{"compound": "gaseous Ru(OAc)3", "method": "PBE0-D3(BJ)", "interatomic distance between the central ruthenium atom and the oxygen atom of the ligand [Å]": 2.062, "IAO charge on the central Ru [e]": 1.25, "Bader charge of the central Ru atom [e]": 1.59}
{"compound": "gas-phase reaction Ru(EtCp)(dmpd) + Si(OH)(NH2)3 → Ru(OSi(NH2)3)(EtCp) + Hdmpd", "system": "second reactant: a molecular model of a silanol on nitride; surface modeled: silicon nitride; Hdmpd: 2,4-dimethyl-1,3-pentadiene, dmpd: 2,4-dimethylpentadienyl", "method": "ωB97X-D3(BJ)", "remark": "the new group bends back onto the metal, which a surface may not allow", "newly formed Ru–O bond distance in product 1 [Å]": 2.02, "Mayer bond order between the newly bonded Ru and O atoms in the first product": 0.55, "partial atomic charge (Hirshfeld) on Ru in product 1 [e]": 0.34}
{"compound": "gaseous RuOF4⁺", "system": "doublet, cation of: tetrafluorooxoruthenium", "method": "ωB97X-D3(BJ)", "distance between the ruthenium and oxygen atoms [Å]": 1.580, "Ru–F interatomic distance (central atom to ligand) [Å]": 1.779, "smallest ∠(F–Ru–F) [deg]": 85, "largest angle subtended at Ru by two F atoms [deg]": 145, "smallest angle subtended at ruthenium by its fluorine and oxygen neighbours [deg]": 107, "maximum bond angle θ(F-Ru-O) [deg]": 108}
{"compound": "product complex of the gas-phase ligand exchange Ru(acac)2(CO)2 + SiH2Cl2 → Ru(acac)Cl(CO)2 + SiH2ClOC(CH3)(CHC(CH3)(O))", "system": "singlet; acac: acetylacetonate", "method": "ωB97X-D3(BJ)", "Ru–O separation for the bond that undergoes scission in the reaction [Å]": 3.82, "Mayer bond index of the Ru-O bond that the reaction cleaves": 0.00, "Si–Cl separation for the bond that undergoes scission in the reaction [Å]": 3.34, "Mayer bond index of the Si-Cl bond that the reaction cleaves": 0.07, "Ru–Cl distance (bond formed in the reaction) [Å]": 2.38, "Mayer bond order of the new Ru–Cl bond made by the reaction": 0.83}
{"compound": "gaseous RuO2I2", "system": "name: diiododioxoruthenium", "method": "ωB97X-D3(BJ)", "Ru–O interatomic distance (central atom to ligand) [Å]": 1.642, "Ru–I interatomic distance (central atom to ligand) [Å]": 2.529, "iodine–ruthenium–iodine angle [deg]": 90, "angle I-Ru-O [deg]": 107, "oxygen–ruthenium–oxygen angle [deg]": 132}
{"compound": "gaseous Ru(acac)⁻", "system": "quintet, anion of: (acetylacetonato)ruthenium", "method": "ωB97X-D3(BJ)", "Ru–O interatomic distance (central atom to ligand) [Å]": 2.247, "oxygen–ruthenium–oxygen angle [deg]": 83}
{"compound": "gaseous RuO", "system": "name: ruthenium monoxide", "method": "ωB97X-D3(BJ)", "distance between the ruthenium and oxygen atoms [Å]": 1.690}
{"compound": "gaseous RuO2F2", "system": "name: difluorodioxoruthenium", "method": "ωB97X-D3(BJ)", "Ru–O interatomic distance (central atom to ligand) [Å]": 1.635, "Ru–F interatomic distance (central atom to ligand) [Å]": 1.844, "fluorine–ruthenium–fluorine angle [deg]": 86, "smallest angle subtended at ruthenium by its fluorine and oxygen neighbours [deg]": 109, "maximum bond angle θ(F-Ru-O) [deg]": 110, "oxygen–ruthenium–oxygen angle [deg]": 126}